Simulation summary

C54 RuAl2, Se substitutional on Ru, 1 in 8 by r2SCAN+rVV10 -> substitution energy 5.2 eV
Ge2 Ir1 (space group Fm-3m, cubic), Sb substitutional on Ge, 1 in 16 by BLYP (remark: doubtful: it includes the strain energy of another functional's geometry) -> substitution energy 0.4 eV
Cu1 Hf1 S4 Sc1 (space group Imma, orthorhombic), Cl substitutional on S (next to 1 Cu, 1 Hf and 2 Sc), 1 in 16 by r2SCAN+D3(BJ) -> substitution energy -0.1 eV
Nb4GeC2Sb (space group P-6m2), Ga substituting for Ge, 1 in 4 by PBEsol -> substitution energy 0.2 eV
Si3 Zr5 (space group Fmmm, orthorhombic), Al substitutional on Si (9-fold site), 1 in 12 by MS1 (remark: doubtful: it includes the strain energy of another functional's geometry) -> substitution energy 1.2 eV
Cu1 In5 (space group I4/mcm, tetragonal), Fe substitutional on Cu, 1 in 4 by rMS-RPBEl (remark: doubtful: it includes the strain energy of another functional's geometry) -> substitution energy 0.3 eV
L12 VCo3, Ag substitutional on Co, 1 in 24 by r2SCAN -> substitution energy 2.0 eV
SrRu2BGe2 (space group P4/mmm), Ba substituting for Sr, 1 in 4 by r2SCAN+SOC (remark: doubtful: it includes the strain energy of another functional's geometry) -> substitution energy 0.4 eV
Y5Si3 (space group P63/mcm), W substituting for Si, 1 in 12 by MACE-MPA-0 (machine-learned potential) -> substitution energy 3.9 eV
N2 Si1 (space group Pa-3, cubic), Ag substitutional on Si, 1 in 16 by PET-OMat-S (machine-learned potential) -> substitution energy 7.2 eV
Cd1 Pb2 Sn1 Te4 (space group P4mm, tetragonal), P substitutional on Te (next to 1 Cd, 1 Pb and 4 Sn), 1 in 16 by HSE06 -> substitution energy 1.5 eV
K1 P3 Zn4 (space group R-3m, rhombohedral), Ga substitutional on Zn (4-fold site), 1 in 16 by PET-OMat-S (machine-learned potential) -> substitution energy 0.4 eV